First-principles data

transition-state theory on optB88-vdW//r²SCAN+rVV10 run on clean TiN (100) facet, MoCl5 adsorbed on a full inhibitor layer of butylphosphonic acid (bound by BuPO3H2 → PC4H10O3* + ½ H2; 5.6 per nm²), 1.78 nm² cell (remark: not checked against measurements; the adsorbed precursor is ionized, so this holds only at about one per cell; with estimated vibrations) finished: Arrhenius activation energy of molecular desorption (400 °C) = 1.07 eV, log10 of the rate constant of molecular desorption in s⁻¹ (250 °C) = 6.5, log10 of the rate constant of molecular desorption in s⁻¹ (400 °C) = 8.8, log10 of the rate constant of molecular desorption in s⁻¹ (550 °C) = 10.3
ωB97M-V//ωB97X-D3(BJ) run on the gas-phase dissociative electron attachment e⁻ + WCp(CO)2 → WCp(CO)⁻ + CO (remark: not checked against measurements; a ground state's spin is unsure; spin-contaminated) finished: thermochemical threshold energy at 0 K = 1.37 eV
transition-state theory on optB88-vdW//r²SCAN+rVV10 (no better than guessing on published processes) run on bare Mo(110) versus amorphous Si3N4 with 4.3 NH2 and 4.3 NH per nm², initial uptake of tetrakis(dimethylamido)molybdenum after the inhibitor acetic acid (100 Pa; a layer with a one-molecule gap in each cell wherever it stays), precursor at 10 Pa (remark: r2SCAN+rVV10 missed its lab check on sticking probabilities; first steps on ideal surfaces, not a film's selectivity; one patch of a glass that a learned potential made; the reference surface relaxed to a lower form; the slab has a lower form; this approach missed its lab check on selectivity; uptake on Si3N4 may be too low) finished: log10 of the uptake rate on Mo(110) over that on Si3N4 (150 °C) = 17.4
LAK on r²SCAN geometries run on a-InGaZnO4, Ga atom (bonded to 5 O; 3.33 Å from the defect) at an O vacancy holding two H (charge +2; as one H on metal and a hydroxyl; the missing O was bonded to 1 In, 1 Ga and 1 Zn; nearest metals Zn at 1.9 Å, Ga at 2.0 Å, In at 2.5 Å, Ga at 2.7 Å and Ga at 3.1 Å) (remark: such values missed their lab check; a learned potential made the glass) finished: quadrupole coupling C_Q of ⁷¹Ga = -11.6 MHz
transition-state theory on optB88-vdW//r²SCAN+rVV10 run on Mo native oxide, modeled as a-MoO3 with 4.1 OH/nm², reaction O-[C6H11]* + MoCl5 → O-MoCl4* + [C6H11]Cl at a full inhibitor layer of 3-hexyne (bound by hexyne + H* → C6H11*; 2.7 per nm²), less one molecule per cell,, 1.46 nm² cell, gas at 10 Pa (remark: not checked against measurements; from a constrained structure, not a true saddle; one patch of a glass that a learned potential made; with estimated vibrations) finished: log10 of the rate constant of the reaction from the adsorbed state in s⁻¹ (400 °C) = -2.1
ωB97M-V without VV10//ωB97X-D3(BJ) run on gaseous [GaF3]2, name: gallium trifluoride dimer (remark: not checked against measurements) finished: mean static electronic polarizability = 7.01 Å³
PBEsol + Boltzmann transport with a constant mean free path run on K4P3 (Cmcm), r2SCAN structure, axes a < b < c (remark: the same calculation in r2SCAN missed its lab check; without dispersion, so weakly bound layers or chains may lie too far apart; so anisotropic that a polycrystal's value can lie far from the mean; numerically unsure, as it hardly conducts in one direction) finished: apparent carrier density from the size of the mean Hall coefficient at 295 K = 0.170 ×10²² cm⁻³
HSE06 hybrid DFT run on monoclinic HfO2 (P21/c), Mg on Hf's site next to a vacancy of O, charge +1, spin 1/2, on the O site with 3 Hf at a mean 2.08 Å, about C1 symmetry, nucleus: Hf with 7 O at 2.04 to 2.28 Å, 2.28 Å from the atom with the most spin (remark: this charge is never the stable one; the isotropic part lacks core polarization) finished: principal ¹⁷⁷Hf hyperfine value (smallest in size) = -15.3 MHz, principal ¹⁷⁷Hf hyperfine value (middle in size) = -15.6 MHz, principal ¹⁷⁷Hf hyperfine value (largest in size) = -16.1 MHz
r²SCAN-D4//rev-vdW-DF2 run on sublimation Ga2(NEt2)2H4(s) → Ga2(NEt2)2H4(g), molecular crystal, space group P21/c, 2 formula units per primitive cell, hypothetical packing copied from the Al analogue (remark: the same calculation in rev-vdW-DF2 missed its lab check on differences between like compounds) finished: static sublimation energy (no vibrations) = 84.1 kJ/mol, sublimation enthalpy at 298 K (estimated as the static energy minus 2RT) = 79.1 kJ/mol, D4 dispersion part of the static sublimation energy = 57.0 kJ/mol
RPBE run on carbon interstitial at the 40.5° asymmetric Σ23 grain boundary (5 -14 3)/(-5 -13 6) in body-centered cubic molybdenum, site ranked 43 of 82 from the most stable by a learned potential, 0.66 solute atoms per nm² (remark: not checked against measurements) finished: segregation energy from its most stable site in bulk Mo (negative if bound) = -1.08 eV
DFT (PBEsol) run on MgO (Fm-3m), La dopant on a Mg site, charge +1 finished: distance from La to O (the 6 nearest O) = 2.26 Å, stretching force constant between La and O (the 6 nearest O) = 8.1 eV/Å²
RPBE ΔSCF on r²SCAN+rVV10 geometries run on clean (110)-oriented RuAl surface, C atom (in CH3S; bonded to 3 H and S) of reacted MeSH (split into CH3S (on Ru) and H (on Ru)), coverage 1.00 per nm² (remark: not checked against measurements; other products may be lower) finished: core-level C 1s binding-energy shift (relative to C bonded to 3 H and S in gaseous MeSH, after adding the adsorbate-free surface's work function) = -2.52 eV
CCSD(T) with measured sublimation enthalpies run on reaction Rh(CH2CHCH2)(CO)2(g) + 21/2 H2O2(g) → Rh(s) + 5 CO2(g) + 13 H2O(g) finished: reaction enthalpy at 298 K = -36.19 eV
transition-state theory on PBEsol with r²SCAN+rVV10's prefactor run on a single Ru adatom on Ru(0001) with Ta in a quarter of its top layer (remark: not checked against measurements; functionals disagree on its spin; the added element's arrangement is assumed) finished: rate per path of hopping in the easiest direction (25 °C) = 230 s⁻¹, rate per path of hopping in the easiest direction (100 °C) = 24000 s⁻¹, rate per path of hopping in the easiest direction (250 °C) = 4.8e+06 s⁻¹, rate per path of hopping in the easiest direction (400 °C) = 9.1e+07 s⁻¹
B2GP-PLYP-D3(BJ)//ωB97X-D3(BJ) run on gas-phase dissociative ionization e⁻ + CrO2H(OiPr) → CrO2(OiPr)⁺ (rearranged) + H + 2 e⁻ (remark: not checked against measurements) finished: thermochemical threshold energy at 0 K = 10.34 eV
RPBE//rev-vdW-DF2 run on the reaction H2* + F* → HF* + H* on Ru/Si-terminated CsCl-type RuSi(110) (remark: not checked against measurements) finished: reaction energy (each species adsorbed separately) = 0.62 eV
r²SCAN-D4//PBE0-D3(BJ) run on gas-phase reaction Al(N(CH3)2)Br2 → Al(N(CH3)2)Br + Br (remark: not checked against measurements) finished: reaction enthalpy at 298 K = 414.7 kJ/mol
r²SCAN + defect scattering theory run on Al2Pt (Fm-3m), off-center N on the Pt site (remark: not checked against measurements) finished: residual resistivity in the dilute limit = 14.0 μΩ cm per at.%
HSE06 hybrid DFT run on 4H-CSi (P6_3mc), interstitial C, net spin 0 μB at charge +2 and 1 μB at charge +1 (remark: such barriers missed their lab check, and real ones can be far lower) finished: Marcus capture barrier (electron capture at charge +2) = 1.20 eV, classical capture barrier from the configuration-coordinate curves (hole capture at charge +1) = 0.11 eV, Marcus capture barrier (hole capture at charge +1) = 0.10 eV
r2SCAN meta-GGA run on amorphous InZnO_x (In/Zn = 1/5), O atom (bonded to 3 In and 1 Zn; 2.98 Å from the defect) at an O vacancy holding one H (charge +1; as H on metal; the missing O was bonded to 1 In and 3 Zn; nearest metals Zn at 1.9 Å, Zn at 2.0 Å, In at 2.4 Å, Zn at 2.8 Å and Zn at 3.1 Å) (remark: such values missed their lab check; a learned potential made the glass) finished: quadrupole coupling C_Q of ¹⁷O = 3.07 MHz, field-gradient asymmetry η = 0.75
CCSD(T)//ωB97X-D3(BJ) run on the gas-phase dissociative electron attachment e⁻ + RuH2(CO)3 → RuH(CO)3 + H⁻ (remark: not checked against measurements) finished: thermochemical threshold energy at 0 K = 2.29 eV
ωB97M(2)//PBE0-D3(BJ) run on the gas-phase reaction SiMe3(iBu) → SiHMe3 + Me2C=CH2 (remark: not checked against measurements) finished: activation enthalpy at 298 K (one step) = 341.5 kJ/mol
scalar-relativistic ωB97M-V run on S + Cr system (two neutral atoms in free space), lowest electronic state found, relative to the separate atoms (remark: not checked against measurements) finished: interaction energy (0.2 Å apart) = 7416.9 eV, interaction energy (0.25 Å apart) = 4752.5 eV, interaction energy (0.3 Å apart) = 3122.1 eV, interaction energy (0.35 Å apart) = 2121.5 eV, interaction energy (0.4 Å apart) = 1497.4 eV, interaction energy (0.45 Å apart) = 1084.6 eV
r²SCAN-D4/SMD//B3LYP-D4 run on aqueous-phase hydrolysis of the Ge-Si linkage by water in the Ge(OH)2F-SiH3 cluster representing SiGe, 3 further explicit waters, in pure water, associative path (remark: this method missed its lab check; ωB97M-V's barriers for Ge and SiGe are far above those from measured etch rates) finished: Gibbs energy barrier at 25 °C (largest rise from the reactants or any minimum reached first) = 171.6 kJ/mol, log10 of the Eyring rate per bond in s⁻¹ (25 °C, in pure water) = -17.3